Calculations on a 3-atom Ni cluster on θ-TaN(0001), with a full layer of NH in the places of the next N (lowest form found, unreacted with the surface) with RPBE (remark: the same calculation in r2SCAN+rVV10 missed its lab check; a much lower form counts as reacted only by a slightly stretched bond; rests on an intact structure that is metastable against reacting with the surface; an idealized termination) yield an E_(N−1) + E_1 − E_N (adsorbed clusters and isolated adatom) of 1.78 eV. Calculations on a C atom (bonded to 3 H and C; one of 4 alike) of intact adsorbed SiH2(NEt2)2 on bare MgO(100) (coverage 0.57 per nm²) with r²SCAN+rVV10 yield a C-H bond distance of 1.09 Å, a bond distance R(C–C) of 1.52 Å and a perpendicular height above the outermost heavy atom of the adsorbate-free substrate of 4.5 Å. Calculations on a Ga atom (bonded to 5 O; 3.28 Å from the defect) at interstitial H (charge -1; as H on metal; nearest metals Ga at 1.7 Å, Zn at 1.9 Å, Ga at 2.5 Å, Ga at 2.6 Å and Ga at 3.2 Å) in amorphous In-Ga-Zn-O (In:Ga:Zn = 1:4:1) with LAK on r²SCAN geometries (remark: such values missed their lab check; a learned potential made the glass; usually not the lowest form at this charge) yield a C_Q (e²qQ/h) of ⁷¹Ga of -16.1 MHz. Calculations on Ti(In)–N(O) in bixbyite In2O3 (space group Ia-3) (minimum-energy configuration at every charge state) with r2SCAN meta-GGA (remark: the supercell may bias an open shell's anisotropy; not checked against measurements) yield a (dE_f/dε_∥)_min over orientations, (001) biaxial strain, tension positive, q = +3, E_F = E_VBM of -85 meV/%, a maximum dE_f/dε over defect orientations for biaxial tensile strain in the (001) plane, q = +3, E_F at the VBM of 26 meV/%, a strain derivative of the defect formation energy for uniaxial stress along [110] (tensile strain positive), charge state +3, E_F at the VBM, minimum over defect orientations of -33 meV/% and a formation energy change per unit tensile strain under [110] uniaxial stress, highest value over orientations, q = +3, E_F at the valence band maximum of 19 meV/%. Calculations on Si(Al)–O(As) in B3 AlAs (minimum-energy configuration at every charge state) with HSE06 hybrid DFT (remark: the pair may not be bound; not checked against measurements) yield a thermodynamic transition level ε(+2/+1) relative to the valence band maximum at a hydrostatic volumetric strain of -1.5% of 0.203 eV, a thermodynamic transition level ε(+2/+1) relative to the valence band maximum at a hydrostatic volumetric strain of +1.5% of 0.449 eV, a defect level (+2/+1) above E_v with -2% biaxial strain in the (001) plane, in the energetically preferred orientation of 0.237 eV, a defect level (+2/+1) above E_v with +2% biaxial strain in the (001) plane, in the energetically preferred orientation of 0.453 eV, a defect level E(+2/+1) − E_v in the most stable orientation, uniaxially stressed along [110] to -1% strain of 0.255 eV and a defect level E(+2/+1) − E_v in the most stable orientation, uniaxially stressed along [110] to +1% strain of 0.306 eV. Calculations on Ni(Ga) in CuAu-ordered GaAlAs2 (space group P-4m2) (atomically ordered alloy) with r²SCAN with HSE06 band edges (remark: such peaks were too low in GaN; this method missed its lab check on levels) yield a peak photon energy emitted if electron capture by the 0 charge state is radiative of 1.01 eV. With r2SCAN meta-GGA, we obtain for an extra Ar atom in amorphous Ta36Si14N50 (in one cell, at the most stable site, with nearby atoms N 2.69, Ta 2.72, Ta 2.75, N 2.78, N 2.88, N 2.88, Ta 3.11, Ta 3.38 Å away, without zero-point energy) (remark: not checked against measurements; a most stable site has a host atom moved to another place, and a lower one may have been missed; a learned potential made the glass) an E_sol at the most favorable site per atom, from gaseous Ar of 2.10 eV. Calculations on the aqueous cleavage of the Si-N bond of SiF3-N(SiH3)2 (a cluster model of silicon nitride) by F⁻ (no further explicit waters, etchant at 1 mol/L, associative path) with ωB97M-V/C-PCM//B3LYP-D4 (remark: this method missed its lab check; with so few waters the separated reactants lie too high, so the etchant seems too reactive) yield a Gibbs free energy of association of the separated reactants into the reactant complex at 25 °C of 19.1 kJ/mol, a ΔG‡(TS1) vs. separated reactants (Si–F formation, 25 °C) of 24.0 kJ/mol, a ΔG of the adduct intermediate with respect to the separate reactants at 25 °C of -116.9 kJ/mol and a Gibbs energy ΔG of the post-reactive complex relative to the reactants at infinite separation (25 °C) of 47.9 kJ/mol. Calculations on Ca and Zr co-doped wurtzite GaN (16.7% and 16.7% of cation sites, respectively) ((0001) layer biaxially strained by -2%, one Ga32Ca8Zr8N48 quasirandom cell, no configurational averaging) with DFT-LDA (remark: not checked against measurements) yield an a lattice parameter of 3.259 Å and a c lattice parameter of 5.350 Å. With PBEsol ΔSCF on r²SCAN+rVV10 geometries, we obtain for a Ga atom (in C4H10Ga; bonded to 2 C, and to 2 O of the surface) of reacted GaEt3 (split into C4H10Ga (on O) and C2H5CuO (with CuO from the slab, with no bond to the surface)) on bare Cu2O(111) (coverage 0.81 per nm²) (remark: its lab check passed, but had no case like this; another termination may be more stable; the surface is metastable, as it has a lower form; includes a rearrangement of the slab; its calibration, in a metal, may not carry over; other products may be lower) an E_B(Ga 2p3/2) (adsorbate-free surface E_vac = 0, calibrated to one experimental line) of 1121.76 eV. Calculations on Rh(In) in InAl3As4 (space group P-43m) (atomically ordered alloy) with r2SCAN meta-GGA yield a shortest Rh–As separation, defect charge -2 of 2.43 Å and a Rh displacement from the ideal lattice site, charge state -2 of 0.18 Å. Calculations on solid Fe(C7H9O)(C5H5) (C7H9O has SMILES CC(O)c1cc[cH-]c1) (molecular solid, I41cd, 8 f.u. per primitive cell) with rev-vdW-DF2 yield a D_calc of 1.545 g/cm^3, a lattice constant a of 22.981 Å and a lattice constant c of 7.494 Å. With rev-vdW-DF2, we obtain for the reaction Rh(acac)(CO)2* + O* → Rh(acac)(CO)* + CO2* on Rh(100) (acac: acetylacetonate) (remark: this method puts whole depositions too far uphill) a reaction energy with each species adsorbed separately of 0.59 eV. Calculations on Si-N bond breaking by aqueous NH4⁺/HF2⁻ etchant in the Si nitride model cluster Si(NH2)(OH)2-NHSiH3 (3 additional explicit water molecules, 1 M preassociated etchant, associative pathway) with ωB97M-V/SMD//B3LYP-D4 (remark: this method missed its lab check; the change with temperature is unreliable; probably overstates the barrier, as another protonated group would leave first; ωB97M-V's Si-N barriers are far below those from measured etch rates) yield an overall free-energy barrier ΔG‡ (80 °C, largest climb from the reactants or any earlier minimum) of 53.2 kJ/mol and a per-bond log10 TST rate (rate in s⁻¹) for 1 M preassociated etchant at T = 80 °C of 5.0. Calculations on H(i)–Zn(Ga) in CuAu-I ordered InGaAs2 (space group P-4m2) (In and Ga in alternate (001) planes (the real alloy is mostly random), charge 0, Cs symmetry, local vibrational mode: the 3rd highest of 3, a bend or wag of H across its bond to As) with r2SCAN meta-GGA yield a mode frequency (harmonic) of 412 cm^-1, a harmonic wavenumber for a supercell of 64 lattice sites with single-k-point sampling of 420 cm^-1 and a wavenumber ν̃ in the harmonic approximation for ²H on the defect's H site of 304 cm^-1. With binary-encounter-Bethe (BEB) theory on G0W0 levels//ωB97X-D3(BJ), we obtain for gaseous TeBr (name: tellurium monobromide) (remark: not checked against measurements) a total electron-impact ionization cross section at 10 eV of 0.502 Å², a total electron-impact ionization cross section at 12 eV of 1.40 Å², a total electron-impact ionization cross section at 15 eV of 3.39 Å², a total electron-impact ionization cross section at 20 eV of 5.89 Å², a total electron-impact ionization cross section at 30 eV of 8.69 Å² and a total electron-impact ionization cross section at 50 eV of 10.1 Å². Calculations on the elementary step CH3N(CH)NH2* + * → CH3NCH* + NH2* on W(110) with rev-vdW-DF2 (remark: not checked against measurements) yield a reaction energy with each species adsorbed separately of -2.43 eV. With DLPNO-CCSD(T)/CBS//B3LYP-D4 plus ωB97M-V/SMD solvation, we obtain for the aqueous reaction S(O)2(OH)(OOH) + H15FOSi10 (SMILES O[Si]1(F)[SiH]2[SiH2][SiH]3[SiH2][SiH]([SiH2]2)[SiH2][SiH]1[SiH2]3) → H2SO4 + H15FO2Si10 (SMILES O[Si]1(F)O[SiH]2[SiH2][SiH]3[SiH2][SiH]([SiH2]2)[SiH2][SiH]1[SiH2]3) (pure water as a continuum only, non-dissociated solutes at 1 mol/L) (remark: checked against only a few measurements) a change in Gibbs energy on reaction at 25 °C of -543.9 kJ/mol. With one-shot HSE06 on r²SCAN+rVV10 orbitals and geometries, we obtain for c-CeO2(111) (fluorite, Fm-3m, free-standing slab, 5 cation layers) (replacement of 3 O by 2 N at an areal density of 1 per 51 Å² on each face) (remark: not checked against measurements; one-shot gaps come out too wide in this compound; the k-mesh can miss a band edge) an EA (average of both surfaces) of 1.77 eV and a calculated energy band gap (counting any surface states) of 3.90 eV. With rev-vdW-DF2//r²SCAN+rVV10, we obtain for the reaction NH2(surface) + HBr(g) → Br(surface) + NH3(g) on AlN(10-10) with one NH2 on each top Al and one H on each top N, after 2.2 NH2 per nm² are replaced by Br (surface unit cell of 0.93 nm²) (remark: not checked against measurements) a ΔE_r averaged over coverage from 0 to this value of -0.88 eV and a mean differential reaction energy over the coverage step from 1.1 per nm² to this coverage of -0.85 eV. Calculations on polar orthorhombic (Pca21) HfO2 with La on 12.5% of the cation sites and compensating vacancies on 3.12% of the O sites, with the dopants filling adjacent cation planes in turn, normal to the polar phase's b axis (stress-free Hf28La4O62 cell, monodomain, 1 = long axis, 3 = polarization direction with fluorite as the nonpolar reference) with r2SCAN meta-GGA (remark: not checked against measurements) yield a stiffness coefficient C11 of 310 GPa, a stiffness coefficient C22 of 350 GPa, a stiffness coefficient C33 of 358 GPa, a stiffness coefficient C23 of 119 GPa, a stiffness coefficient C13 of 98 GPa and a stiffness coefficient C12 of 122 GPa. With PBEsol on HSE06 geometries, we obtain for Mg on Ti's site next to a vacancy of O in tetragonal SrTiO3 (space group I4/mcm) (charge +1, spin 1/2, on the O site with 4 Sr and 2 Ti at a mean 2.49 Å, about C1 symmetry, nucleus: O with 2 Ti at 1.87 to 2.07 Å and 3 Sr at 2.60 to 3.04 Å, 2.69 Å from the atom with the most spin) (remark: this charge is never the stable one; some of the distortion may be the host's own) a ¹⁷O hyperfine coupling (A_xx + A_yy + A_zz)/3 of -1.27 MHz, an A_dip(¹⁷O) (A∥ = A_iso + 2A_dip) of -5.33 MHz, a ¹⁷O quadrupole coupling constant of -0.89 MHz and a spin density integrated over the atom's Voronoi cell of 0.032 electrons. With optB86b-vdW, we obtain for a stack of α-In2Se3-type In2S3 (fourfold side up), α-In2Se3-type In2S3 (fourfold side down) and α-In2Se3-type In2S3 (fourfold side up) (bottom to top) in AcBbA BcCaB CbAaC stacking (site order: bottom to top, uppercase = anion) (remark: not checked against measurements; this method probably binds layers somewhat too strongly) a layer-layer binding energy per vdW interface of 19.42 meV Å⁻². With HSE06 on r²SCAN geometries, we obtain for an In atom (bonded to 5 O; 3.31 Å from the defect) at two interstitial H from a split H2 (charge 0; as one H on metal and a hydroxyl; the metals nearest to either H are In at 1.9 Å, In at 2.0 Å, In at 2.5 Å, In at 2.6 Å and In at 2.7 Å) in amorphous In-Ga-Zn-O (In:Ga:Zn = 10:1:1) (remark: such values missed their lab check, which had only other elements; a learned potential made the glass) a ¹¹⁵In quadrupole coupling C_Q (eQV_zz/h) of -398 MHz.